PBEsol predicts that Ti on the Cu site at the (101)[010] symmetric tilt grain boundary of θ-CuAl$_2$ (1.08 solute atoms per nm²) (remark: not checked against measurements; a lower structure of the clean boundary exists) has a segregation energy at the most favorable site relative to the corresponding bulk CuAl$_2$ site, negative if segregating of -0.06 eV.